Computed values

| Crystal | Case | Theory | Remark | ΔE of dissociation at 0 K [eV] |
|---|---|---|---|---|
| gas-phase dissociation Hf(NMe2)(OH)3⁺ → Hf(NMe2)(OH)2⁺ + OH | - | ωB97M-V//ωB97X-D3(BJ) | not checked against measurements | 4.17 |
| the gas-phase dissociation SH(NMe2)⁺ → SH⁺ + NMe2 | - | ωB97M-V//ωB97X-D3(BJ) | not checked against measurements | 5.15 |
| gas-phase dissociation MgCl(SMe)⁺ → Mg(SMe)⁺ + Cl | - | ωB97M-V//ωB97X-D3(BJ) | not checked against measurements | 3.01 |
| gas-phase dissociation SnCl2(NEt2)⁺ (in loosely held pieces) → SnCl(NEt2) + Cl⁺ | - | ωB97M-V//ωB97X-D3(BJ) | not checked against measurements | 9.26 |
| gas-phase dissociation BuPO3H2⁻ → CH3CHCH2CH2P(O)(OH)2⁻ (rearranged) + H | parent molecule: butylphosphonic acid | ωB97M-V//ωB97X-D3(BJ) | not checked against measurements; more diffuse functions might bind the anion more; the ion is at best metastable | 0.44 |
| gas-phase dissociation AsH(NMe2)⁺ → As(NMe2) + H⁺ | - | ωB97M-V//ωB97X-D3(BJ) | not checked against measurements; a ground state's spin is unsure | 9.60 |
| gas-phase dissociation IrCp(CO)⁻ → Ir(CO)⁻ + Cp | - | ωB97M-V//ωB97X-D3(BJ) | not checked against measurements | 3.81 |
| the gas-phase dissociation SiHClI2⁺ (rearranged) → SiHI2 + Cl⁺ | - | ωB97M-V//ωB97X-D3(BJ) | not checked against measurements | 8.14 |
| gas-phase dissociation WOCl4(PMe3)⁻ → WOCl4⁻ + PMe3 | - | ωB97M-V//ωB97X-D3(BJ) | not checked against measurements; far from the other functionals | 0.68 |
| gas-phase dissociation Si(OtBu)⁺ → Si⁺ + OtBu | - | ωB97M-V//ωB97X-D3(BJ) | not checked against measurements | 6.84 |
| gas-phase dissociation (SiMe2OMe)2O⁺ (rearranged) → CH3OSi(CH3)2OSi(CH3)2OCH2⁺ (rearranged) + H | parent molecule: 1,3-dimethoxytetramethyldisiloxane | ωB97M-V//ωB97X-D3(BJ) | not checked against measurements | 1.20 |
| gas-phase dissociation GaF3(OMe2)⁻ (in loosely held pieces) → GaF3⁻ + Me2O | - | ωB97M-V//ωB97X-D3(BJ) | not checked against measurements | 0.30 |
| the gas-phase dissociation AuCl(PF3)⁺ → AuCl + PF3⁺ | - | ωB97M-V//ωB97X-D3(BJ) | not checked against measurements | 3.38 |
| the gas-phase dissociation Ir(Me-amd)(cod)⁺ → Ir(Me-amd) + cod⁺ | Me-amd: N,N'-dimethylacetamidinato, cod: 1,5-cyclooctadiene | ωB97M-V//ωB97X-D3(BJ) | not checked against measurements | 7.05 |
| gas-phase dissociation BCl2(Me-amd)⁺ → BCl2 + Me-amd⁺ (rearranged) | Me-amd: N,N'-dimethylacetamidinato | ωB97M-V//ωB97X-D3(BJ) | not checked against measurements | 5.26 |
| gas-phase dissociation WO2Me2⁻ → W(O)Me2 + O⁻ | - | ωB97M-V//ωB97X-D3(BJ) | not checked against measurements; a ground state's spin is unsure | 7.38 |
| loss of O⁻ from gaseous BOF⁻ to give BF | - | ωB97M-V//ωB97X-D3(BJ) | not checked against measurements; the ion is at best metastable | 5.79 |
| the gas-phase dissociation NiI(NH2)⁻ → Ni(NH2)⁻ + I | - | ωB97M-V//ωB97X-D3(BJ) | not checked against measurements; a ground state's spin is unsure | 4.43 |
| gas-phase dissociation SiMe2(OMe)⁺ → SiMe(OMe)⁺ + CH3 | - | ωB97M-V//ωB97X-D3(BJ) | not checked against measurements | 4.17 |
| gas-phase dissociation Se(SMe)2⁻ → Se(SMe) + SMe⁻ | - | ωB97M-V//ωB97X-D3(BJ) | not checked against measurements | 1.01 |
| gas-phase dissociation InMe2(CH2SiMe3)⁻ → InMe(CH2SiMe3) + CH3⁻ | - | ωB97M-V//ωB97X-D3(BJ) | not checked against measurements | 3.09 |
| gas-phase dissociation AlMe(OSiMe3)⁺ (rearranged) → AlMe⁺ + OSiMe3 | - | ωB97M-V//ωB97X-D3(BJ) | not checked against measurements | 5.77 |
| gas-phase OAc elimination from ZnCl(OAc)⁻ yielding ZnCl⁻ | - | ωB97M-V//ωB97X-D3(BJ) | not checked against measurements | 3.08 |
| gas-phase dissociation allyl⁺ → CH2=C=CH2⁺ + H | parent molecule: allyl radical | ωB97M-V//ωB97X-D3(BJ) | not checked against measurements | 3.81 |
| gas-phase dissociation ZnMe(NC4H8)⁺ → Zn(NC4H8)⁺ + CH3 | ligand: pyrrolidino | ωB97M-V//ωB97X-D3(BJ) | not checked against measurements | 3.23 |
| gas-phase unimolecular decomposition of the YCl₂(SH) cation to YCl(SH) + Cl⁺ | - | ωB97M-V//ωB97X-D3(BJ) | not checked against measurements | 9.02 |
| reaction MoO(OH)⁺(g) → MoO⁺(g) + OH(g) | - | ωB97M-V//ωB97X-D3(BJ) | not checked against measurements; a ground state's spin is unsure | 4.63 |
| dissociation of TeF⁻ into Te and F⁻ in the gas phase | - | ωB97M-V//ωB97X-D3(BJ) | not checked against measurements | 2.28 |
| gas-phase dissociation Ir(hfac)(C2H4)2⁻ → Ir(C2H4)2⁻ + hfac | hfac: hexafluoroacetylacetonato | ωB97M-V//ωB97X-D3(BJ) | not checked against measurements | 5.16 |
| the gas-phase dissociation GeMe3(SiCl3)⁻ → GeMe3 + SiCl3⁻ | - | ωB97M-V//ωB97X-D3(BJ) | not checked against measurements | 0.81 |
| gas-phase reaction MoOS₂⁻ → MoS₂⁻ + O | - | ωB97M-V//ωB97X-D3(BJ) | not checked against measurements; unsure, as CCSD(T) disagrees | 6.63 |
| gas-phase dissociation SnMeCl2⁻ → SnMeCl + Cl⁻ | - | ωB97M-V//ωB97X-D3(BJ) | not checked against measurements | 2.06 |